formula	symmetry	case	theory	result	experimental value
6H-Ta2SrBa3O9	-	temperature: 300	Boltzmann equation in the hybrid HSE06	mean frequency-normalised phonon linewidth at room temperature from HSE06 Boltzmann transport 8.59 %	-
Er2CuGe4O12	P-1	(110) surface	DFT (r2SCAN)	surface energy σ 0.85 J m-2	-
RuV8	#139	-	DFT (r2SCAN)	computed band-gap energy 0.00 eV	-
γ-TeO2	P212121	-	DFT (r2SCAN)	heat of formation -1.06 eV/atom	TeO2 (P41212): formation enthalpy -322.6 kJ/mol (298 K)